DFT results

Compound & System & Method & Remark & Result \\
\hline
reaction TiCpCl3* + SiH3* → TiCpCl2* + SiH3Cl* on Si/Ti-terminated Ti5Si3(0001) & - & optB88-vdW//rev-vdW-DF2 & this method puts whole depositions too far uphill; the program warned about an electronic state; an adsorbate's ring lies on the surface, and has nearly left its metal & ΔE of reaction with adsorbates at infinite separation -0.89 eV \\
the reaction CH3C(CH2)N* → CH3CN* + CH2* on Si-terminated CoSi2(111) precovered with 2.7 Co per nm² & 1.12 nm² cell & rev-vdW-DF2 & not checked against measurements & ΔE of reaction with adsorbates at infinite separation 0.58 eV \\
the reaction Rh(cyclo[CCHCHCHCH])* → Rh* + cyclo[CCHCHCHCH]* on Si-terminated MnP-type RhSi(011) (axes b < a < c) precovered with 15.2 Si per nm² & 1.58 nm² cell & r²SCAN+rVV10//rev-vdW-DF2 & this method puts whole depositions too far uphill; the surface itself rearranges; an adsorbed state may be short-lived & ΔE of reaction with adsorbates at infinite separation 0.59 eV \\
bare IrO2(110) & etch step SF6(g) → 3 F (each on 1 Ir) + SF3 (on 1 O) (SF6 breaking its S-F bond), 1.20 nm² cell & r²SCAN+rVV10 & not checked against measurements; a structure isn't fully relaxed & reaction energy with the separated reactants as the zero of energy -4.23 eV \\
the reaction MoOI2* → MoI2* + O* on Mo/Si-terminated tetragonal MoSi2(110) & - & r²SCAN+rVV10//rev-vdW-DF2 & this method puts whole depositions too far uphill & ΔE of reaction with adsorbates at infinite separation 0.43 eV \\
CH$_3$CCH$_3$* → CH$_3$CCH$_2$* + H* on θ-CuAl$_2$(101) (Al/Cu-terminated) & - & rev-vdW-DF2 & not checked against measurements & ΔE of reaction with adsorbates at infinite separation -0.11 eV \\
dissociation of adsorbed HCOOH into adsorbed CHOH and O on Cl-precovered Ru(0001) (5.9 Cl atoms per nm²) & surface cell area 1.02 nm² & r²SCAN+rVV10//rev-vdW-DF2 & not checked against measurements; an adsorbed state may be short-lived & ΔE of reaction with adsorbates at infinite separation 0.09 eV \\
reaction Al(hfac)I* → AlI* + hfac* on Al/Cu-terminated η2-CuAl(001) (axes b < c < a) & hfac: hexafluoroacetylacetonate & RPBE//rev-vdW-DF2 & this method puts whole depositions too far uphill & ΔE of reaction with adsorbates at infinite separation 0.72 eV \\
elementary step NH$_3$* + F* → NH$_2$* + HF* on Al/Ru-terminated RuAl(110) & - & optB88-vdW//rev-vdW-DF2 & not checked against measurements & ΔE of reaction with adsorbates at infinite separation 1.13 eV \\
Ni(tmeda)Cl$_2$* + AlH$_2$* → Ni(tmeda)Cl* + AlH$_2$Cl* on the Al-terminated Ni$_2$Al$_3$(10-11) surface & tmeda: tetramethylethylenediamine & RPBE//rev-vdW-DF2 & this method puts whole depositions too far uphill & ΔE of reaction with adsorbates at infinite separation -0.73 eV \\
amorphous GeSe$_2$ network & reaction Se-Se + H2S → Se-SH + H-Se of one molecule with one Se-Se bond, minimum over the sampled bonds of this type & r²SCAN on r²SCAN+rVV10 geometries & the same calculation in r2SCAN+rVV10 missed its lab check on reaction energies; a learned potential made the glass & reaction energy relative to the gas-phase molecule and the pristine glass (negative = exothermic) 0.22 eV \\
bare tetragonal W2N(001), of the β-Mo2N type & etch step *NH + HCl(g) → Cl (on 2 W) + *NH-H (HCl splitting its H-Cl bond; once the site has reacted with 1 HCl), 1.46 nm² surface cell & rev-vdW-DF2//r²SCAN+rVV10 & not checked against measurements; its electronic state is in doubt; the product is barely a minimum; the reference surface relaxed to a lower form; the surface is metastable, as it has a lower form & reaction energy with the separated reactants as the zero of energy -0.91 eV \\
amorphous Y$_2$O$_3$ network & reaction Y-O + HCl → Y-Cl + H-O of one molecule with one Y-O bond, for one 2.19 Å Y–O bond chosen for its low-energy transition state, attacked Y coordinated by 6 O, leaving O by 3 Y, Y–O–Y angles 113° and 124° to that bond & r²SCAN on r²SCAN+rVV10 geometries & the same calculation in r2SCAN+rVV10 missed its lab check on reaction energies; a learned potential made the glass; other bonds change too; the search is unsure in glasses with a metal; the molecule falls apart with no barrier; the attacked bond doesn't fully break & reaction energy relative to the gas-phase molecule and the pristine glass (negative = exothermic) -0.88 eV \\
the reaction Si3H8* → SiH3SiH2SiH2* + H* on Si-terminated NiSi2(111) precovered with 15.6 Ni per nm² & 1.15 nm² cell & RPBE//rev-vdW-DF2 & not checked against measurements; an adsorbate has partly split; it may split as it lands; an adsorbed state may be short-lived & ΔE of reaction with adsorbates at infinite separation -0.55 eV \\
hydroxylated rutile SnO$_2$(110) with 4.7 terminal OH and 4.7 μ-OH per nm² & reaction O-H* + InCp → O-In* + CpH (first ligand exchange), 1.29 nm² surface cell & r²SCAN+rVV10 & not checked against measurements; sensitive to the slab's thickness & reaction energy with both reactants and products at infinite separation -0.35 eV; reaction energy ΔE, separated reactants → adsorbed products (before desorption) -0.84 eV; ΔE$_{des}$ of the gaseous product 0.48 eV \\
clean monoclinic ZrO$_2$(-111) surface & etch step *OH + *OH → *O + H2O(g) (H2O forming from OH and a neighbouring OH; once the site has reacted with 2 HF), 1.33 nm² surface cell & rev-vdW-DF2//r²SCAN+rVV10 & not checked against measurements; other bonds change too; the initial surface may have a lower form & E$_{rxn}$ to the separated products, best site found 1.19 eV \\
reaction Ir(hfac)(CO)2* + O* → Ir(CO)2* + CF3C(O)2CHC(CF3)O* on Ir(100) & hfac: hexafluoroacetylacetonate & RPBE//rev-vdW-DF2 & this method puts whole depositions too far uphill & ΔE of reaction with adsorbates at infinite separation -0.11 eV \\
the reaction SiH2I2* → SiHI2* + H* on Si-terminated Mo3Si(110) precovered with 8.9 Cl per nm² & 1.35 nm² cell & r²SCAN+rVV10//rev-vdW-DF2 & not checked against measurements; it may split as it lands; the surface itself rearranges & ΔE of reaction with adsorbates at infinite separation 0.75 eV \\
Si$_3$H$_8$(ads) → SiH$_3$SiH$_2$(ads) + SiH$_3$(ads) on iPr-dad-precovered Ni/Si-terminated NiSi(111) (0.6 iPr-dad per nm²) & 1.54 nm² cell, iPr-dad: 1,4-diisopropyl-1,4-diazabutadiene & optB88-vdW//rev-vdW-DF2 & not checked against measurements; an adsorbed state may be short-lived & ΔE of reaction with adsorbates at infinite separation -1.43 eV \\
Ge(111), with one H on each top Ge atom & etch step (*Ge)3GeH + F(g) → (*Ge)3Ge• + HF(g) (F• taking H), 1.25 nm² cell & RPBE//r²SCAN+rVV10 & not checked against measurements; a state is metallic, and so sensitive to the k-mesh & energy of the adsorbed products relative to the separated reactants -3.13 eV; E$_{des}$ of the gaseous product 0.13 eV \\
reaction Si2H6* → 2 SiH3* on Ni-terminated δ-Ni2Si(100) (axes b < a < c) precovered with 5.7 Cl per nm² & surface cell area 1.05 nm² & r²SCAN+rVV10//rev-vdW-DF2 & not checked against measurements; the layer rearranges into a higher form than its reference, and a lower one may exist; it may split as it lands & ΔE of reaction with adsorbates at infinite separation -1.41 eV \\
otherwise H-covered Si(001)-2×1, with its top layer of Ge & reaction SnH2* → Sn* + H2(g) (elimination from an adsorbed fragment; the group's H leaves with one of its own H atoms) bridging the two atoms of one dimer (Ge and Ge), 2.36 nm² supercell & RPBE//r²SCAN+rVV10 & not checked against measurements & reaction energy ΔE with the products at infinite separation -0.20 eV \\
reaction Hf(MeCp)2(NH)* → Hf(MeCp)(NH)* + (MeCp)* on Hf/N-terminated HfN(100) & - & rev-vdW-DF2 & this method puts whole depositions too far uphill; an adsorbate's ring lies on the surface, and has nearly left its metal & ΔE of reaction with adsorbates at infinite separation -0.11 eV \\
the reaction Ti(CH3)2Cp2* → Ti(cyclo[CCHCHCHCH])(CH3)2(Cp)* + H* on Si/Ti-terminated C54-TiSi2(131) (axes a < b < c) & - & rev-vdW-DF2 & this method puts whole depositions too far uphill; an adsorbate's ring lies on the surface, and has nearly left its metal & ΔE of reaction with adsorbates at infinite separation -0.09 eV \\